crystal  system  functional  remark  energy relative to rutile [meV per formula unit]
anatase-phase TiO2 in which 1 Ba and 2 Ta replace Ti atoms in a cell of 16 formula units  minimum-energy configuration among those examined, at zero applied stress  DFT-PBEsol  the same calculation in r2SCAN+rVV10 missed its lab check; the rutile cell is partly reconstructed; the rutile cell can't hold a distortion that may lower it; these methods wrongly put other TiO2 phases below rutile  -103.3
TiO2 (structure type α-PbO2) with Ce-for-Ti substitution at a level of 3 Ce per 8 f.u.  single quasirandom atomic arrangement, relaxed to σ_ij = 0  HSE06 on r2SCAN+rVV10 geometries  the same calculation in r2SCAN+rVV10 missed its lab check; the α-PbO2-type cell is partly reconstructed; these methods wrongly put other TiO2 phases below rutile; the α-PbO2-type cell's phonons weren't tested  -45.5
anatase-phase TiO2 in which 1 Al and 1 P replace Ti atoms in a cell of 8 formula units  minimum-energy configuration among those examined, at zero applied stress  r2SCAN+rVV10  this method missed its lab check; these methods wrongly put other TiO2 phases below rutile  -1.5
Nd-substituted TiO2 in the brookite phase (2 Nd replacing Ti, 1 O vacancy, 16-f.u. cell)  minimum-energy configuration among those examined, at zero applied stress  DFT (LDA)  the same calculation in r2SCAN+rVV10 missed its lab check; the rutile cell is partly reconstructed; the rutile cell can't hold a distortion that may lower it; the brookite cell is partly reconstructed; these methods wrongly put other TiO2 phases below rutile; the brookite cell's phonons weren't tested  -65.2
Zr-substituted brookite TiO2 (6 Zr replacing Ti per 8 formula units)  single quasirandom atomic arrangement, relaxed to σ_ij = 0  HSE06 on r2SCAN+rVV10 geometries  the same calculation in r2SCAN+rVV10 missed its lab check; the brookite cell is probably only metastable; these methods wrongly put other TiO2 phases below rutile; the brookite cell's phonons weren't tested  -33.7
anatase TiO2 with 4 Ga for Ti and 2 O vacancies in 8 formula units  lowest arrangement found, stress-free  DFT (LDA)  the same calculation in r2SCAN+rVV10 missed its lab check; the rutile cell is probably only metastable; the anatase cell is probably only metastable; the anatase cell is partly reconstructed; these methods wrongly put other TiO2 phases below rutile  -201.5
anatase-phase TiO2 in which 1 Al and 1 Ta replace Ti atoms in a cell of 16 formula units  minimum-energy configuration among those examined, at zero applied stress  DFT (LDA)  the same calculation in r2SCAN+rVV10 missed its lab check; these methods wrongly put other TiO2 phases below rutile  -17.2
α-PbO2-type TiO2 with 4 Ga for Ti and 4 Ta for Ti in 8 formula units  lowest arrangement found, stress-free  HSE06 on r2SCAN+rVV10 geometries  the same calculation in r2SCAN+rVV10 missed its lab check; these methods wrongly put other TiO2 phases below rutile; the α-PbO2-type cell's phonons weren't tested  -89.4
anatase-phase TiO2 with 1 Ti replaced by Al and 1 O replaced by Cl in a cell of 16 formula units  minimum-energy configuration among those examined, at zero applied stress  DFT (LDA)  the same calculation in r2SCAN+rVV10 missed its lab check; the rutile cell can't hold a distortion that may lower it; these methods wrongly put other TiO2 phases below rutile  2.2
α-PbO2-type TiO2 with 4 Ga for Ti and 4 Sb for Ti in 8 formula units  lowest arrangement found, stress-free  DFT-PBEsol  the same calculation in r2SCAN+rVV10 missed its lab check; these methods wrongly put other TiO2 phases below rutile; the α-PbO2-type cell's phonons weren't tested  38.9
anatase TiO2 with 1 Ta for Ti and 1 N for O in 8 formula units  lowest arrangement found, stress-free  DFT-PBEsol  the same calculation in r2SCAN+rVV10 missed its lab check; these methods wrongly put other TiO2 phases below rutile  -69.0
Ge-substituted brookite TiO2 (7 Ge replacing Ti per 8 formula units)  single quasirandom atomic arrangement, relaxed to σ_ij = 0  HSE06 on r2SCAN+rVV10 geometries  the same calculation in r2SCAN+rVV10 missed its lab check; these methods wrongly put other TiO2 phases below rutile; the brookite cell's phonons weren't tested  132.2